First-principles data

At the SevenNet-l3i5 (machine-learned potential) level, cubic Br6Na2Ta in Fm-3m shows an average volume per atom of 32 Å³ per atom. At the PBEsol+D3(BJ) level, monoclinic CdCs4MgSn2 in Cm (remark: doubtful: it includes the strain energy of another functional's geometry) shows an E_rel (reference: C2/m ordering, 100% unlike pairs) of 0.645 meV/atom. At the MACE-MPA-0 (machine-learned potential) level, tetragonal N2O5Zr4 in I4cm shows an average volume per atom of 12 Å³ per atom. At the HSE level, triclinic AgIn2LiTe4 in P1 shows a calculated bandgap energy of 0.6 eV.